DFT results

[DFT (PBEsol)] UCoP2 (I4/mmm, no. 139): DOS within ~0.2 eV of E_F = 1.273 states/eV per atom, spin polarization near E_F = 38.02 %, G_Hill = 76.78 GPa, isotropic Young's modulus in the Voigt–Reuss–Hill (VRH) scheme = 196.1 GPa, c11 = 269.2 GPa, c12 = 60.97 GPa
[PET-MAD-S 1.6 (machine-learned potential)] ordered Mg0.25Hg0.75S (R3m, no. 160): lowest q = 0 optical phonon frequency ν_opt (minus sign if imaginary) = 20.41 1/cm
[DFT (PBEsol)] MnFe2Co2 (Fmm2, no. 42), under +1.12% shear between [010] and [001]: mean distance to the closest neighbouring atom = 2.414 Å, shortest bond length from Mn to its first coordination sphere = 2.416 Å, longest Mn bond length in the first coordination shell = 2.421 Å
[mBEEF] Mn3Au4In (I4/mmm, no. 139) (remark: not the ground state): net spin moment = 1.62 μ_B/atom
[PET-OMat-S (machine-learned potential)] Zr2Nb3Cr (R-3m, no. 166) (remark: without LO-TO splitting): highest-frequency Γ mode without LO–TO splitting = 291 1/cm
[LAK] MgTiPt6 (P4/mmm, no. 123): DOS within ~0.2 eV of E_F = 0.621 states/eV per atom
[HSE06+D3] C4H12Br4CuN2 (C2/c, no. 15), P = 3 GPa: volume = 10.7 A^3/atom
[SevenNet-0 (machine-learned potential)] CuZn2AlTe4 (Ama2, no. 40): G_Hill = 16.27 GPa, isotropic Young's modulus in the Voigt–Reuss–Hill (VRH) scheme = 43.76 GPa, highest Γ-point phonon frequency of the simulation cell = 296.0 1/cm, ΔE relative to the I-42m configuration = 11.45 meV/atom, Hill-averaged Poisson ratio = 0.345, longitudinal wave speed c_L in a polycrystal = 3.607 km/s
[DFT (PBEsol)] Hf2Zr2Pt3Au (Fmm2): volume = 18.5 A^3/atom
[DFT (PBEsol)] NbRh2 (I4/mmm, no. 139): E_f = -0.28 eV atom⁻¹
[r²SCAN+D3(BJ)] TiMo3SSe7 (Pm): a = 5.788 Å, lattice parameter b = 3.316 Å, c lattice constant = 12.78 Å, crystallographic density D_x = 6.231 g/cc, mean distance to the closest neighbouring atom = 2.499 Å, interaxial angle β in the conventional cell = 90.13 deg
[r2SCAN meta-GGA] Sr3Pb5O8 (I4mm, no. 107): E_f = -1.82 eV atom⁻¹
[MACE-MPA-0 (machine-learned potential)] Pd2AuAgSn4 (P-3m1, no. 164): E_f = -0.31 eV atom⁻¹
[rev-vdW-DF2] Ga3B4N4P3 (R3m, no. 160), P = 1.5 GPa: DOS within ~0.4 eV of E_F = 0.098 states/eV per atom
[r2SCAN meta-GGA] Nb2PtNi (P21/m, no. 11) (remark: doubtful): DOS within ~0.2 eV of E_F = 0.882 states/eV per atom
[DFT (PBEsol)] CdZn5Se4Te2 (P31m, no. 157), (0001)-plane biaxial strain: +1.6%, cell clamped out of plane: electron effective mass = 0.08 m0